Simulation summary

crystal, space group, case, functional, remark, result
(110) surface of ZnF2, -, "ligand transfer F* + HCOOH → HCOO* + HF, which hands HCOO to a top Zn atom (originally bonded to 5 F), 1.65 nm² slab cell", transition-state theory on ωB97M-V//r2SCAN+rVV10, r2SCAN+rVV10 missed its lab check on barriers; the products lie above the transition state, "log10 of the surface reaction rate constant in s⁻¹ at 150 °C, from the adsorbed state 2.2; log10 of the surface reaction rate constant in s⁻¹ at 250 °C, from the adsorbed state 4.0; log10 of the surface reaction rate constant in s⁻¹ at 350 °C, from the adsorbed state 5.3"
intact O site in the near-interface region of amorphous SiO2 on β-Ga2O3(-201), -, "0.4 Å into the amorphous SiO2 from interface 1, total charge +1, reaction: O-H → H on another O, sought towards the channel's middle", HISS, one path at one site in one model; the reactants have a lower arrangement; not checked against measurements, activation barrier in the forward direction 1.21 eV; energy of reaction (final minus initial state) 0.68 eV
"MeOH adsorbed on bare tetragonal SrTiO3(001), SrO-ended", -, "coverage 0.83 per nm², reacted: split into CH3O (on Sr) and H (on O), 1 O-H bond opened", RPBE-D3//r2SCAN+rVV10, not checked against measurements; the real surface's reconstruction is left out, "energy of reactive adsorption from the gas phase, negative for exothermic adsorption -1.44 eV"
nitrogen-vacancy–sulfur complex near the interface of Al2O3-capped GaN(0001), -, "at a depth of 1.5 Å in GaN, measured from interface 1 between its Ga face (0001) and Al2O3", HSE06, one site in one model; one charge is only metastable; its depth differs with its charge; this method missed its lab check, (+1/-1) charge transition level above the VBM of GaN 4.06 eV
chlorine interstitial (Cl_i) in a-In-Ga-Zn-O with In:Ga:Zn = 1:4:1, -, "at a site hosting a chloride anion at q = -1, Cl coordinated to two Zn (2.24 Å, 2.50 Å), E_F = E_C, ½Cl2 reference", HSE06, a learned potential made the glass; not checked against measurements; one site in one model, formation energy at charge -1 -1.73 eV
amorphous Ta2O5 with 4.7 OH groups/nm², -, "surface O atom (bonded to Ta, and to Al of the adsorbate; 1.2 Å below the adsorbate-free surface's top heavy atom) beside the adsorbed product of the step O-AlEt2* + H2O → O-AlEt(OH)* + C2H6 (earlier: AlEt3 monomer binds at O-H and loses Et as C2H6), θ = 0.79 nm⁻²", HSE06 ΔSCF on r2SCAN+rVV10 geometries, "its lab check passed, but had no case like this; one small patch, and a learned potential made the glass; the surface is metastable, as it has a lower form; the product may have lower forms", "E_B(O 1s) (adsorbate-free surface E_vac = 0, calibrated to one experimental line) 534.65 eV; E_B(O 1s) − E_B(substrate O 1s) -0.66 eV"
adsorbed In 6-mer on clean rutile-type TiO2(110), -, "lowest-energy geometry found, no chemical reaction with the support", PBEsol, "the same calculation in r2SCAN+rVV10 missed its lab check; a larger cell may hold a lower, longer shape; depends on the slab's thickness", "per-atom dissociation energy of the supported cluster into isolated adatoms -0.44 eV; detachment energy of one atom to an isolated adatom -0.57 eV; per-atom atomization energy of the supported cluster, to free atoms and the bare surface 2.24 eV; E_4 + E_2 − E_N (adsorbed clusters, N the total number of atoms) -0.77 eV; E_3 + E_3 − E_N (adsorbed clusters, N the total number of atoms) -0.93 eV"
(2×2) phase of fcc-site O on Ir(111) at 1/4 ML coverage, -, "surface Ir atom (bonded to H and 9 Ir; 1.2 Å below the adsorbate-free surface's top heavy atom) beside intact adsorbed AlH3(NMe3), θ = 0.98 nm⁻²", PBEsol ΔSCF on r2SCAN+rVV10 geometries, "its lab check passed, but had no case like this; at best metastable, as a reacted form is lower", "Ir 4f7/2 binding energy (referenced to the Fermi level, calibrated to one measured line) 60.22 eV; E_B(Ir 4f7/2) − E_B(substrate Ir 4f7/2) -0.58 eV"
amorphous SiO2 with 4.1 OH/nm², -, "band of the umbrella of CH3 bonded to N (2 modes per cell) at the reacting site before the step O-H* + (O)2Hf(NEtMe)2* → (O)3Hf(NEtMe)* + HNEtMe (earlier: Hf(NEtMe)4 binds at O-H and loses NEtMe as HNEtMe, then the grafted group loses NEtMe as HNEtMe to another O-H), 1.5 nm² per periodic cell", PBEsol, "not checked against measurements; one small patch, and a learned potential made the glass", IR band intensity per simulation cell (electric field along the surface normal) 1.0 km/mol
gaseous MoHF2, -, name: difluorohydridomolybdenum, binary-encounter-Bethe (BEB) theory on Hartree-Fock orbitals with an ωB97M-V threshold, not checked against measurements, Maxwell-averaged electron ionisation rate coefficient ⟨σv⟩ at T_e = 2 eV 1e-16 m³/s
ceria (CeO2), Fm-3m, Ag on Ce's site, DD-RSH-CAM, this charge state isn't settled, "r_min(Ag–O), charge state q = +5 1.91 Å; magnitude of the Ag displacement from its lattice site for defect charge +5 0.97 Å; r_min(Ag–O), charge state q = +4 1.93 Å; magnitude of the Ag displacement from its lattice site for defect charge +4 0.87 Å"
"Zn–O bond scission in Zn(OH)(H2O)2–OIn(OH)2(H2O) by the HF2⁻ ion in water (cluster model of In-, Ga-, Zn- or Sn-based oxides like IGZO or ITO)", -, "3 additional explicit water molecules, 1 M etchant, pathway in which the metal first binds the incoming group", r2SCAN-D4/SMD//B3LYP-D4, "this method missed its lab check; includes the metal's uptake of water; the metal may hold too few waters; forms with a further bridge, which can be much lower, were left out", "free energy of the Zn–F bond-forming transition state TS1 relative to the isolated reactants at 25 °C -23.3 kJ/mol; ΔG(separated reactants → intermediate) at 25 °C, with the bond still intact and a new ligand other than water on the metal -52.1 kJ/mol; G(TS2) − G(separated reactants) for the Zn–O bond-breaking step at 25 °C -25.1 kJ/mol; G_rel of the product complex (25 °C, reference: infinitely separated reactants) -40.1 kJ/mol"
gas-phase silylation Co(tmeda)Cl2 + SiH2Cl2 → Co(SiHCl2)(tmeda)Cl + HCl, -, tmeda: tetramethylethylenediamine, transition-state theory with Eckart tunneling on r2SCAN-D4//ωB97X-D3(BJ), not checked against measurements, log₁₀[k_∞(100 °C)/(cm³ molec⁻¹ s⁻¹)] -31.4; log₁₀[k_∞(200 °C)/(cm³ molec⁻¹ s⁻¹)] -28.1; log₁₀[k_∞(300 °C)/(cm³ molec⁻¹ s⁻¹)] -25.9; log₁₀[k_∞(400 °C)/(cm³ molec⁻¹ s⁻¹)] -24.3
interstitial H near the SiO2/4H-SiC interfaces on both polar faces (model 3), -, "0.1 Å into the amorphous SiO2 from interface 2, the C face, (000-1), of 4H-SiC against SiO2, bonded to 1 C at charge +1, bonded to 1 Si at charge -1", TASK, one site in one model; one charge is only metastable; the same calculation in HSE06 missed its lab check, thermodynamic charge-state transition energy (+1/0) measured from the valence band top of 4H-SiC 3.08 eV
rhombohedral ZnInGaO4, R3m, "La-on-Zn substitution (LaZn), ordered approximant, net defect charge +1 e, 1×10²⁶ defects/m³, e-ph scattering omitted", HSE06 (partly with r2SCAN force constants) + T-matrix and Boltzmann transport, "the same calculation in r2SCAN missed its lab check on dopants that give free carriers; the defect's scattering is probably a little low; the real, disordered material conducts heat much less well", average phonon-defect scattering rate at 0.5 THz 0.27 ns⁻¹; average phonon-defect scattering rate at 1 THz 7.5 ns⁻¹; average phonon-defect scattering rate at 1.5 THz 160 ns⁻¹; average phonon-defect scattering rate at 2 THz 210 ns⁻¹
clean silver (111) surface, -, "ordered monolayer of the carboxylic acid C7H6O2 (R-COOH → RCOO* + ½ H2, R = phenyl), surface density 3.97 molecules per nm², 2 in each cell", optB88-vdW on rev-vdW-DF2 geometries, this kind of calculation missed its lab check; such changes were mostly too negative; noisy by about 0.05 eV, work-function modification Δϕ due to the coating -0.56 eV
non-crystalline Na2Si2O5, -, "one N2 molecule, at one cell's bottleneck, in a ring of 3 Na, 3 Si and 6 O atoms, centred 1.04 Å from the nearest atom of the undisturbed glass, closest contact N to Na 2.43 Å, at the transition state", r2SCAN+rVV10, a learned potential made the glass; bonds of the glass change; a lower path may be missing, harmonic wavenumber ν̃ of the highest-frequency guest mode in a rigid glass matrix 2440 1/cm; 2nd highest harmonic frequency from the guest-only partial Hessian 290 1/cm; 3rd highest harmonic frequency of the guest (host atoms fixed) 260 1/cm; 4th highest harmonic normal-mode frequency of the gas species with the glass network fixed 220 1/cm; 5th highest harmonic normal-mode frequency of the gas species with the glass network fixed 200 1/cm
gas-phase oxidative addition Ir(EtCp) + HBr → IrH(EtCp)Br, -, -, PBE0-D3(BJ)//ωB97X-D3(BJ), the same calculation in ωB97M-V missed its lab check on transition metals' reaction enthalpies; strong spin-orbit coupling is left out, ΔH of reaction at 298 K -370.6 kJ/mol
4H-SiC, -, "vanadium-on-Si substitution neighboring a Be-on-Si substitution, 4H polytype, charge -1, on the Si site with 4 C at 1.88 to 1.89 Å and the Si site with 4 C at 1.89 to 1.90 Å, atom: V with 4 C at 1.83 to 1.99 Å, part of the defect", HSE06 ΔSCF on r2SCAN geometries, "such values missed their lab check, which had only other elements", "core-level V 2p binding-energy shift relative to vanadium (V, not a vacancy) on Si's site at charge +1 -1.06 eV"
diamond cubic Si, Fd-3m, "B on Si's site next to Se on Si's site, charge 0, spin 1/2, about Cs symmetry, nucleus: Si with 3 Si at 2.34 to 2.35 Å and 1 Se at 2.53 Å, with the most spin, mean of 2 alike", PBEsol on HSE06 geometries, probably depends on the cell's size, integrated spin magnetization in the atom's Voronoi volume 0.090 electrons
"TiN(111), with a full layer of O in the places of the next N", -, "one impact of a neutral 25 eV Ar atom, incident along the surface normal, on a trajectory passing 0.46 Å from the O atom 0.9 Å above the top and 1.34 Å from the Ti atom at the top, substrate at 0 K, depth measured down from the topmost host atom, negative above it", r2SCAN molecular dynamics, "one trajectory, not a mean", "E_kin,slab(t = 1.2 fs) 0.00 eV; E_kin,slab(t = 7.1 fs) 0.00 eV; E_kin,slab(t = 13 fs) 0.07 eV; E_kin,slab(t = 20.4 fs) 2.63 eV; E_kin,slab(t = 23.1 fs) 5.57 eV; E_kin,slab(t = 32.2 fs) 11.26 eV"
non-crystalline SiOₓ of composition x = 1.75 (Si40O70 cell), -, "one triplet O2 molecule, at one cell's bottleneck, in a ring of 7 Si and 7 O atoms, centred 1.99 Å from the nearest atom of the undisturbed glass, closest contact O to O 2.49 Å", transition-state theory on r2SCAN+rVV10, not checked against measurements; the glass is a bond-switching model; the search can miss sites where the gas takes an electron or reacts; uncertain by an order of magnitude or more; a real film may be far more permeable, base-10 logarithm of the gas permeability of that cell in mol/(m·s·Pa) at 200 °C in the dilute limit -23.1; base-10 logarithm of the gas permeability of that cell in mol/(m·s·Pa) at 400 °C in the dilute limit -20.7; base-10 logarithm of the gas permeability of that cell in mol/(m·s·Pa) at 900 °C in the dilute limit -18.1
"(0001)-oriented wurtzite-phase ZnO, surface-hydroxylated to 5.6 bridging OH groups/nm²", -, "N atom (in C5H14NOSn; bonded to 2 C and Sn, and to Zn of the surface) of the adsorbed product of the step O-Sn(iPr)(NMe2)2* + H2O → O-Sn(iPr)(NMe2)(OH)* + HNMe2 (earlier: Sn(iPr)(NMe2)3 binds at O-H and loses NMe2 as HNMe2), θ = 0.92 nm⁻²", r2SCAN ΔSCF on r2SCAN+rVV10 geometries, "its lab check passed, but had no case like this; the slab has an unscreened polarization field; the slab's own field lowers the top's lines by roughly 0.2 eV against the substrate's; the product may have lower forms", "E_B(N 1s) (adsorbate-free surface E_vac = 0, calibrated to one experimental line) 401.43 eV"
"TaI* → Ta* + I* on Al3Ta(110), Al termination, C precoverage 9.3 nm⁻²", -, slab cell with a surface area of 1.4 nm², rev-vdW-DF2, this method missed its lab check on clean surfaces' barriers; the surface itself rearranges; the layer rearranges into a lower form than its reference; the layer has a lower arrangement that the search missed; counts from the reactant's rearranged layer; the search may have missed a lower arrangement of the layer; may include a further rebuilding of the surface, activation energy from the adsorbed reactant 0.58 eV
cubic Ge, Fd-3m, "substitutional Ag on the Ge site at the Lomer dislocation core, Burgers vector 1/2⟨110⟩, line along ⟨110⟩, glide plane (001), core structure: 5/7 ring, one defect per 16.1 Å of line", r2SCAN, the crystal between the cell's cores is strongly sheared, "d_NN(Ag) at the dislocation core, q = -1 2.51 Å; q_Löwdin(Ag) at the dislocation core, defect charge q = -1 0.70 e; separation between the most favourable binding site and the centre of the dislocation core in charge state -1 4.9 Å; excess Voronoi volume, in the undecorated dislocation core, of the lowest-energy site for defect charge -1 2.5 %"
SiBrN(CH3)2 surface species on C54-TiSi2(131) with Si and Ti in the outermost layer (axis lengths a < b < c), -, -, rev-vdW-DF2, "a pose with a barely broken bond is lower; some starts fell apart, so it may be short-lived", net QTAIM charge on the adsorbate -0.54 e; adsorption-induced work function change at a coverage of one adsorbate per 1.11 nm² -0.43 eV; highest unscaled harmonic adsorbate frequency ω_max 3040 1/cm
monoclinic ZrO2, P21/c, "Ge on Zr's site, neutral, averaged over directions", PBEsol (partly with r2SCAN force constants) + T-matrix and Boltzmann transport, the same calculation in r2SCAN missed its lab check; the host's anharmonic force constants fit less well than usual, defect concentration n_d that lowers κ_L by 10% at room temperature 1.1e+20 cm⁻³
H interstitial in an amorphous In-Si mixed oxide (In:Si = 14:1 by moles of metal), -, "averaged over sites, Fermi level at E_C, chemical potential from ½H2", HSE06, "a learned potential made the glass; not checked against measurements; some of its traps are shallow in r2SCAN, and may ionise in a larger cell", formation energy at charge -1 1.19 eV
Mn substituting for Co at the coincidence interface of Si-terminated CoSi2(111) with Si-terminated 3C-SiC(111), -, "substituting on the most compressed Co site, one solute atom per 1.10 nm², matched at 9:13 surface cells, rotated by 13.9°, SiC strained by 1.5% and 1.5%", r2SCAN, "not checked against measurements; an idealized interface, with no sites tried inside the SiC", "segregation energy E_seg (zero: solute substituting in bulk CoSi2, negative: bound) -0.12 eV"
"Si0.5Ge0.5(100)-(2×1), with one H on each dimer atom", -, "etch step (*Ge)(*Si)(*SiH)GeF + HF(g) → (*Ge)(*SiH)GeF2 + *SiH (HF breaking the Ge-Si back bond), at the Ge that starts bonded to F at 1.77, Si at 2.40, Si at 2.46 and Ge at 2.44 Å, whose 2.40 Å bond breaks, 1.22 nm² cell", HSE06-D3(BJ)//r2SCAN+rVV10, "its k-points omit Γ, so the gap may be too wide; one random arrangement of the alloy", "calculated energy gap E_g of the thin slab with its surface states prior to the reaction 2.03 eV; energy of the highest occupied state of the initial slab, referenced to vacuum -5.60 eV; energy of the lowest unoccupied state of the initial slab, referenced to vacuum -3.56 eV; calculated thin-slab bandgap (transition state, surface states included) 1.93 eV; calculated energy gap E_g of the thin slab with its surface states after reaction, before product desorption 2.16 eV"
bare Ta(110), -, "reaction N2H4 → NHNH2* + H* (dissociative adsorption), 1.23 nm² cell", r2SCAN+rVV10, this method missed its lab check on barriers, ΔE‡ (from the adsorbed state) 0.25 eV; E_TS − E(separated reactants) -1.63 eV; ΔE‡_rev 2.29 eV
aqueous [WF(OH)5]²⁻ ion, -, spin-1 octahedral complex, ωB97M-V/SMD//B3LYP-D4 with 12 explicit outer waters, -, total outer-water charge (IAO) -0.69 e